First-principles data

| Crystal | System | Theory | Remark | Result |
|---|---|---|---|---|
| rhombohedral SrSn₂As₂(0001)/hexagonal Si₃N₄(10-10) contact | - | r2SCAN+rVV10 with HSE06 band edges | this method failed a lab check: a barrier's change between two metals on one substrate | electron injection barrier 3.74 eV; hole injection barrier 2.06 eV |
| MoIr3 on ZnO(0001) | - | r2SCAN with HSE06 band edges | this method failed its lab check | electron injection barrier 0.94 eV; hole injection barrier 1.55 eV |
| Pm-3m ZrRu(110) on Fm-3m CeO2(110) | - | r2SCAN+rVV10 with HSE06 band edges | this method failed a lab check: a barrier's change between two metals on one substrate | electron injection barrier 0.69 eV; hole injection barrier 2.78 eV |
| N in place of Si at the interface of NiSi(100) on Si(111) | 1.3×10¹⁴ per cm² | r2SCAN | another sort of site lies lower; an idealized interface; this method failed its lab check | n-type Schottky barrier height 0.29 eV; barrier height for hole injection from the contact 0.48 eV |
| a-Al₀.₅Ti₀.₅O₁.₅N₀.₁₇/MoS₂ monolayer interface | - | r2SCAN with hybrid band edges | a learned potential made the glass; this method failed its lab check | conduction band offset (CBO, barrier for electrons) 1.05 eV; valence band offset (VBO, barrier for holes) 1.733 eV |
| tetragonal WSi₂(001)/tetragonal AlInAs₂(100) [zincblende (110)] contact | - | r2SCAN+rVV10 with HSE06 band edges | this method failed a lab check: a barrier's change between two metals on one substrate | electron injection barrier 0.66 eV; hole injection barrier 0.74 eV |
| interface between Co(0001) and BN(0001) (layered boron nitride type) | - | r2SCAN+rVV10 with HSE06 band edges | - | electron injection barrier 3.15 eV |
| amorphous Al0.5Ga0.5O0.91N0.39 on monolayer WS2 | - | r2SCAN with hybrid band edges | a learned potential made the glass; this method failed its lab check | conduction band offset (CBO, barrier for electrons) 0.538 eV; valence band offset (VBO, barrier for holes) 1.65 eV |